First-principles data

## OSG (SiCOH) with a Si-CH2-Si to Si-O-Si ratio of 1:3 (Si32C16O48H32 cell), one Ne atom, at rest in the deepest energy well of a single cell, centered 2.75 Å from the closest atom of the undisturbed matrix, with a closest contact of 2.76 Å between Ne and H
r2SCAN+rVV10 results
remark: the glass is a bond-switching model
highest harmonic eigenfrequency of the guest with the glass immobilised: 70 cm-1
rigid-host harmonic frequency ω of guest mode 2 (in descending order of frequency): 60 cm-1
harmonic wavenumber ν̃ of the 3rd highest guest mode in a rigid glass matrix: 30 cm-1

## beta-Si3N4, O at an interstitial site complexed with Si on the N site, charge 0, spin 1/2, on the N site with 3 Si at a mean 1.74 Å, about C1 symmetry, nucleus: O with 2 Si at 1.63 to 1.65 Å, part of the defect, 2.8 Å from the atom with the most spin
HSE06 results
remark: this charge is never the stable one
isotropic ¹⁷O hyperfine constant A_iso: -18.7 MHz
¹⁷O dipolar hyperfine coupling T (A∥ = a_iso + 2T): -6.51 MHz
eQV_zz/h at the ¹⁷O nucleus: -5.47 MHz
asymmetry parameter η: 0.41
net unpaired spin inside the atomic Voronoi polyhedron: 0.044 electrons
spin-up minus spin-down s occupation in the atom's PAW sphere: 0.002 electrons

## AlBr2 adsorbed on Al-terminated Al3Ta(110)
rev-vdW-DF2 results
nearest surface Ta distance from adsorbate Al: 2.61 angstrom
nearest-neighbor distance from adsorbate Al to surface Al: 2.92 angstrom
nearest surface Al distance from adsorbate Br: 2.85 angstrom
Al–Br bond length in the adsorbate: 2.38 angstrom

## Ge(100)-(2×1) with 0.5 ML OH and 0.5 ML H (one of each on every dimer, OH all on one side of the row), band of the antisymmetric Mo-O stretch of O bonded to Mo (mixed with the bend of OH bonded to Ge; one mode per cell) at the reacting site after the step O-H* + MoO2Cl2 → O-MoO2Cl* + HCl, slab model with a cell area of 1.3 nm²
r2SCAN+rVV10 results
remark: the product may have lower forms
d_avg of the bonds involved in the stretching mode: 1.700 angstrom
axial component of the bond's Cartesian interatomic force constant: 44.6 eV/Å²
assigned motion's contribution to the vibrational band: 72 %

## amorphous SiO2 surface with an OH density of 4.1 nm⁻², reaction O-H* + Ru(tmm)(CO)3 → O-Ru(CO)3(tmm·H)* (Ru(tmm)(CO)3 = tricarbonyl(trimethylenemethane)ruthenium) at a full inhibitor layer of butyl(dimethylamino)dimethylsilane (bound by SiMe2(nBu)(NMe2) + H* → SiC6H15* + C2H7N; 2.1 per nm²), in-plane cell area 1.45 nm², pressure of the gas 10 Pa
transition-state theory on optB88-vdW//r2SCAN+rVV10 results
remark: not checked against measurements; from a constrained structure, not a true saddle; one patch of a glass that a learned potential made; the slab has a lower form; with estimated vibrations
Arrhenius Ea of the reaction from the adsorbed state at 250 °C: 1.29 eV
log10(k/s⁻¹) from the adsorbed state at 250 °C: -0.5
lg(k_rev/s⁻¹), T = 250 °C: 5.8
log10 of the forward turnover frequency in s⁻¹ at 250 °C, neglecting the reverse reaction: -9.3

## amorphous InGaZnO4 generated with a cooling rate of 3 K/ps, O atom (bonded to 2 In and 1 Ga; 3.07 Å from the defect) at interstitial H (charge -1; as H on metal; nearest metals In at 1.7 Å, Zn at 2.5 Å, Ga at 2.7 Å, Ga at 2.7 Å and Ga at 3.6 Å)
HSE06 on r2SCAN geometries results
remark: such values missed their lab check; a learned potential made the glass; usually not the lowest form at this charge; includes a lasting rearrangement of the glass
¹⁷O quadrupolar coupling constant C_Q: 5.15 MHz

## amorphous SnO2, reaction Sn-O + HF → Sn-F + H-O of one molecule with one Sn-O bond, at one 1.97 Å bond picked for a low product, with the attacked Sn bonded to 5 O, and the leaving O to 2 Sn at an angle of 142° to the bond
PBE0-D3(BJ) on r2SCAN+rVV10 geometries results
remark: a learned potential made the glass; the molecule splits at another bond first; the attacked bond doesn't fully break
calculated Eg (supercell, Γ, product state): 3.16 eV

## hexagonal GaN, Si atom occupying a N lattice site, net magnetization 1 μB (q = +2), 2 μB (q = +1), metastable geometry for q = +2
r2SCAN + one-dimensional multiphonon theory with HSE06 coupling results
remark: one charge is never the lowest (negative U); the same atoms are lower as another defect; the carrier changes its orbital on the way; other routes probably dominate; such values missed their lab check badly, and real capture can be far faster
direct multiphonon-emission cross section for valence-band hole capture at 300 K, q = +1: 7.7e-21 cm²

## Ru in place of one N atom 4.8 Å below the N-terminated ε-TaN(10-11) surface, relaxed Ru position: off-site
r2SCAN+rVV10 on rescaled rev-vdW-DF2 geometries results
remark: the same calculation in rev-vdW-DF2 missed its lab check on pure metals
substitution energy (Ru taken from solid Ru, N returned to gaseous NH3 minus 3/2 H2): 7.17 eV

## breaking of the germanium–germanium bond in GeH2(GeH3)-GeH3 (a molecular model of germanium) by the OH⁻ anion with the N(CH3)4⁺ cation in water, 3 extra explicit H2O, [preassociated etchant] = 1 M, direct route, no adduct
ωB97M-V/SMD//B3LYP-D4 results
remark: this method missed its lab check; no saddle was found, so a constrained structure stands in for it
ΔG‡ relative to separated reactants at 25 °C (TS1: Ge–O forming, Ge–Ge breaking, H transfer): 81.0 kJ/mol

## non-crystalline In–Ga–Zn oxide with [In]:[Ga]:[Zn] = 3:1:1, mean spectrum of 8 random O atoms, no defects, quench #1, broadening = 1 eV, energy calibrated to expt. ZnO peak
r2SCAN with a full core hole results
remark: not checked against measurements; a learned potential made the glass
oxygen K-edge photoabsorption cross section at peak 1 of 2: 0.91 Mb
peak absorption cross section at the oxygen K edge (2nd peak out of 2): 0.35 Mb

## C (Fd-3m), Er substitutional, μ_Er = 0 eV and μ_C = 0 eV, referenced to the elements
r2SCAN with HSE06 band edges results
remark: not converged with the cell's size; an unsure finite-size correction; the guest's 4f shell is frozen; not checked against measurements
defect formation energy at the valence band maximum (q = +2): 14.44 eV